First-principles data

1. PtCuO₂ (Cmme, no. 67): r2SCAN+U largest atom-resolved magnetic moment 0.65 Bohr magnetons, spontaneous magnetization 0.00 T, energy of the lowest non-ferromagnetic order relative to the ferromagnetic state -18.9 meV per magnetic atom
2. ReMnN₂ (R3m, no. 160): r2SCAN (remark: the magnetic order is undecided) largest atom-resolved magnetic moment 3.46 Bohr magnetons, spontaneous magnetization 1.10 T, magnitude of the spin polarisation of the Fermi-level density of states 54 %
3. NiBi₂SrSe₅ (Cmcm, no. 63): r2SCAN largest atom-resolved magnetic moment 1.39 Bohr magnetons, spontaneous magnetization 0.00 T, energy of the lowest non-ferromagnetic order relative to the ferromagnetic state -17 meV per magnetic atom
4. Ni₉Fe₁₁Si₁₂ (Amm2, no. 38): r2SCAN largest atom-resolved magnetic moment 2.39 Bohr magnetons, spontaneous magnetization 0.00 T, magnitude of the spin polarisation of the Fermi-level density of states 0.00 %, energy of the lowest non-ferromagnetic order relative to the ferromagnetic state -24 meV per magnetic atom